DFT results

| Compound | Symmetry | Method | Remark | Harmonic average of the effective mass of holes over crystal directions [m0] |
|---|---|---|---|---|
| CsNaPbF6 | P312 | r2SCAN meta-GGA | doubtful | 4.090 |
| InAl3TeSe3 | Cm | rev-vdW-DF2 | - | 0.344 |
| Ba3CdN2O | P4/mmm | r2SCAN meta-GGA | doubtful | 0.702 |
| KTlInTaSe4 | I222 | GGA-PBEsol | doubtful | 0.844 |